ordered NbAs₀.₂₅P₀.₇₅ (space group C2), +1.5% equibiaxial strain in (010) by PBEsol -> maximum distance from P to its first-shell neighbors 2.578 Å, out-of-plane strain ε⊥ for the (010) orientation -1.334 %